According to r²SCAN on HSE06 geometries, gold at an interstitial site in wurtzite GaN (charge +2, spin 1/2, about Cs symmetry, nucleus: Ga with 4 N at 1.94 to 1.96 Å, 3.24 Å from the atom with the most spin) has a CQ(⁶⁹Ga) of 2.81 MHz and a spin-up minus spin-down electron count in the atom's Voronoi cell of -0.001 electrons. At the hybrid DFT (HSE06) level, magnesium substituting for gallium complexed with germanium substituting for gallium in beta-Ga₂O₃ (charge +1, spin 1/2, on the Ga site with 4 O at a mean 1.84 Å and the Ga site with 6 O at a mean 2.00 Å, about C1 symmetry, nucleus: Ga with 4 O at 1.82 to 1.90 Å, 1.9 Å from the atom with the most spin, the higher in isotropic coupling's size of 2 such) shows a CQ(⁶⁹Ga) of 29.1 MHz, a quadrupolar asymmetry parameter ηQ of 0.71, a spin-up minus spin-down electron count in the atom's Voronoi cell of -0.005 electrons, a s contribution to the site's PAW-sphere spin magnetisation of -0.003 electrons, a p-orbital spin population in the atom's PAW sphere of -0.007 electrons and an integrated d spin density inside the atomic PAW sphere of 0.003 electrons.